Compound, Functional, Remark, Thermochemical onset at 0 K [eV]
the gas-phase dissociative electron attachment e⁻ + SeCl(NHtBu) → Se(NHtBu) + Cl⁻, r²SCAN-D4//ωB97X-D3(BJ), not checked against measurements, -0.99
gas-phase dissociative ionization e⁻ + Cr(CO)5(SMe2) → Cr(CO)4(SMe2) + CO⁺ + 2 e⁻, r²SCAN-D4//ωB97X-D3(BJ), not checked against measurements, 15.56